Simulation summary

Calculations on ordered Ge0.25Si0.75 [P-6m2] ((0001) in-plane biaxial strain of -3%, no out-of-plane cell relaxation) with HSE06 hybrid DFT yield a calculated Eg (direct) of 1.924 eV. Calculations on Sn3SeS5 [R3] with rVV10 yield a calculated Eg (direct) of 0.982 eV. With r2SCAN50, we obtain for ordered AlP0.6Sb0.4 [R3m] a calculated Eg (direct) of 3.478 eV. With DD-PBE0, we obtain for thortveitite-type In2Si2O7 (uniaxial [001] strain of +2%) a calculated Eg (direct) of 6.179 eV. With r2SCAN meta-GGA, we obtain for CsLiZrBr4Cl2 [C2] a calculated Eg (direct) of 3.480 eV. Calculations on Sn6Si3Ge [R3m] (at 4.5 GPa) with PBE0 yield a calculated Eg (direct) of 0.940 eV. With r2SCAN meta-GGA, we obtain for CdGaAlSSe3 [P1] a calculated Eg (direct) of 2.517 eV. With TPSS, we obtain for ordered GeS0.4Te0.6 [Cm] a calculated Eg (direct) of 0.802 eV. With HSE12s, we obtain for CdZn5S4Te2 [P3m1] (with the lattice vectors of MgZn5S4Te2) a calculated Eg (direct) of 0.511 eV. With HSE06 hybrid DFT, we obtain for MgTiO3 [C2/m] a calculated Eg (direct) of 5.641 eV. When MgTiO3 (geikielite, R-3) is measured, the band gap is 3.7 eV. With GW (G₀W₀@HSE06), we obtain for SICl [P1] a calculated Eg (direct) of 3.495 eV. Calculations on Sr3GeO [Imma] (on the lattice of Ba3GeO) with DFT (PBEsol) (remark: doubtful: the gap is so narrow that the bands may be crossed or inverted) yield a calculated Eg (direct) of 0.073 eV.